Calculated properties

ZrCuBaO$_{4}$ [I4mm] by MACE-MPA-0 (machine-learned potential) → frequency of the lowest Γ-point optical mode (negative values denote imaginary frequencies) -81.71 cm-1
fluorite-type cobalt disilicide [Fm$\bar{3}$m] by PBEsol → C44 93.64 GPa, Poisson's ratio from the Hill-averaged bulk and shear moduli 0.333, v$_{L}$ (polycrystal) 7.576 km s⁻¹, isotropic aggregate V$_{S}$ 3.793 km s⁻¹, θ$_{D}$^el 545.8 K [experimental value: C44 = 84 GPa (single crystal, 298 K, ultrasonic), Debye temperature = 510 K]
NbC [P63/mmc] by LDA → electronic DOS in a window of about ±0.2 eV centered on the Fermi energy 0.456 states/eV per atom
Ta$_{2}$Y$_{2}$PbO$_{9}$ [I4/mmm], pressure: 4 GPa by PBEsol → average electron effective mass 0.43 m0